Simulation summary

crystal  symmetry  theory  distance to the next valence band [eV]
Ba₆AsP₃  R3, no. 146  r2SCAN+rVV10  0.00
Ra2Mg(BO3)2  R-3m  r²SCAN  0.19